Computed values

transition-state theory on rev-vdW-DF2//r²SCAN+rVV10 run on bare W(110), reaction MoF6 → MoF5* + F* at a full inhibitor layer of butylphosphonic acid (bound by BuPO3H2 → PC4H10O3* + ½ H2; 5.4 per nm²), 1.48 nm² cell, gas at 10 Pa (remark: not checked against measurements; each molecule is taken to wait as the bound ion; from a constrained structure, not a true saddle; the adsorbed precursor is ionized, so this holds only at about one per cell; the inhibitors move aside, over an unknown barrier; the product can fall back, so it assumes a further step that takes 1 s; the top may be a constrained point on the way into the layer; with estimated vibrations) finished: log10(r_net / s⁻¹) per site at 250 °C, competing reactions neglected = -17.7, log10(r_net / s⁻¹) per site at 400 °C, competing reactions neglected = -14.1, log10(r_net / s⁻¹) per site at 550 °C, competing reactions neglected = -13.3